When CaLaCrTiO6 [Pc] is calculated with r2SCAN meta-GGA, the calculated band gap is 2.10 eV.

When AgMgGaTe3 [Cm] is calculated with DD-RSH-CAM with spin-orbit coupling, the calculated band gap is 1.32 eV.